crystal, system, functional, remark, result
"aqueous oxidation of the Si-H bond of Si(OH)-H on an edge of a ten-atom cage cut from silicon and capped with H, as on a (100) face (a cluster model of silicon) by peracetic acid with HF", "3 further explicit waters, etchant at 1 mol/L, its parts already together, multistep oxidation", ωB97M-V/SMD//B3LYP-D4, this method missed its lab check, "electronic energy of the reactant complex relative to the separated reactants -44.0 kJ/mol; electronic energy of the first transition state relative to the separated reactants (Si-O forms and 2 H transfers) -4.3 kJ/mol; electronic energy of the intermediate relative to the separated reactants (adduct) -31.6 kJ/mol; electronic energy of the second transition state relative to the separated reactants (H-O forms, Si-H breaks, O-O breaks and 4 H transfers) 37.5 kJ/mol; electronic energy of the product complex relative to the separated reactants -505.9 kJ/mol"
the aqueous cleavage of the Si-N bond of Si(OSiH3)3-NHSiH3 (a cluster model of silicon oxynitride) by H3PO4 with H3O⁺, "3 further explicit waters, etchant at 1 mol/L, its parts already together, associative path", ωB97M-V/SMD//B3LYP-D4, this method missed its lab check, electronic energy of the reactant complex relative to the separated reactants -46.8 kJ/mol; electronic energy of the first transition state relative to the separated reactants (Si-O forms) -49.5 kJ/mol; electronic energy of the intermediate relative to the separated reactants (adduct) -74.2 kJ/mol; electronic energy of the second transition state relative to the separated reactants (Si-N breaks) -56.4 kJ/mol; electronic energy of the product complex relative to the separated reactants -114.4 kJ/mol
the aqueous cleavage of the Si-C bond of Si(OH)F2-CH2SiH3 (a cluster model of SiC or SiCO) by HF with H3O⁺, "3 further explicit waters, etchant at 1 mol/L, its parts already together, associative path", ωB97M-V/SMD//B3LYP-D4, this method missed its lab check, "electronic energy of the reactant complex relative to the separated reactants -34.3 kJ/mol; electronic energy of the first transition state relative to the separated reactants (Si-F forms and H transfer) -19.4 kJ/mol; electronic energy of the intermediate relative to the separated reactants (adduct) -38.2 kJ/mol; electronic energy of the second transition state relative to the separated reactants (Si-O forms, Si-C breaks and H transfer) 77.2 kJ/mol; electronic energy of the product complex relative to the separated reactants -113.2 kJ/mol"
acidic hydrolytic scission of Ge-H in the SiGe cluster model GeH(SiH3)2-H by H3O⁺ in water, "3 further explicit waters, etchant at 1 mol/L, direct path with no adduct", ωB97M-V/SMD//B3LYP-D4, this method missed its lab check, "electronic energy of the reactant complex relative to the separated reactants -21.3 kJ/mol; electronic energy of the transition state relative to the separated reactants (Ge-O forms, Ge-H breaks and 2 H transfers) 92.7 kJ/mol; electronic energy of the product complex relative to the separated reactants 0.8 kJ/mol"
"the aqueous oxidation of the Si-Si bond of SiH(OH)-Si on an edge of a ten-atom cage cut from silicon and capped with H, as on a (100) face (a cluster model of silicon) by H2O2 with HCl", "3 further explicit waters, etchant at 1 mol/L, its parts already together, multistep oxidation", ωB97M-V/SMD//B3LYP-D4, this method missed its lab check, "electronic energy of the reactant complex relative to the separated reactants -45.5 kJ/mol; electronic energy of the first transition state relative to the separated reactants (Si-O forms and H transfer) -9.1 kJ/mol; electronic energy of the intermediate relative to the separated reactants (adduct) -11.0 kJ/mol; electronic energy of the second transition state relative to the separated reactants (Si-O forms, Si-Si breaks, O-O breaks and 2 H transfers) 47.9 kJ/mol; electronic energy of the product complex relative to the separated reactants -556.1 kJ/mol"
the aqueous cleavage of the Si-N bond of Si(NH2)2(OH)-NHSiH3 (a cluster model of silicon nitride) by H3PO4, "no further explicit waters, etchant at 1 mol/L, associative path", ωB97M-V/SMD//B3LYP-D4, this method missed its lab check, electronic energy of the reactant complex relative to the separated reactants -88.9 kJ/mol; electronic energy of the first transition state relative to the separated reactants (Si-O forms and H transfer) -76.9 kJ/mol; electronic energy of the first intermediate relative to the separated reactants (adduct) -150.5 kJ/mol; electronic energy of the second intermediate relative to the separated reactants (adduct) -114.0 kJ/mol; electronic energy of the third transition state relative to the separated reactants (H transfer) -99.1 kJ/mol; electronic energy of the third intermediate relative to the separated reactants (adduct) -130.4 kJ/mol
aqueous Mo-O scission with HF as the etching species (MoO2(OH)-OMoO2OH cluster for MoO3), "2 further explicit waters, etchant at 1 mol/L, a path on which the metal first binds the new group", ωB97M-V/SMD//B3LYP-D4, "this method missed its lab check; includes the metal's uptake of water; the metal may hold too few waters; forms with a further bridge, which can be much lower, were left out", electronic energy of the reactant complex relative to the separated reactants -54.0 kJ/mol; electronic energy of the first transition state relative to the separated reactants (Mo-F forms and H transfer) -39.8 kJ/mol; electronic energy of the intermediate relative to the separated reactants (with the bond whole and a new group other than water on the metal) -96.4 kJ/mol; electronic energy of the second transition state relative to the separated reactants (Mo-O breaks and H transfer) -43.1 kJ/mol; electronic energy of the product complex relative to the separated reactants -67.0 kJ/mol
"Si–O bond scission of Si(OH)2–O by HF together with HCl in water, cyclic Si(OH)2O(SiH2O)2 (cluster model for strained SiO2)", "3 further explicit waters, etchant at 1 mol/L, its parts already together, associative path", ωB97M-V/SMD//B3LYP-D4, this method missed its lab check, electronic energy of the reactant complex relative to the separated reactants -47.8 kJ/mol; electronic energy of the first transition state relative to the separated reactants (Si-F forms and H transfer) -1.5 kJ/mol; electronic energy of the first intermediate relative to the separated reactants (adduct) -42.3 kJ/mol; electronic energy of the second intermediate relative to the separated reactants (adduct) -29.3 kJ/mol; electronic energy of the third transition state relative to the separated reactants (Si-O breaks and H transfer) -23.7 kJ/mol; electronic energy of the product complex relative to the separated reactants -84.0 kJ/mol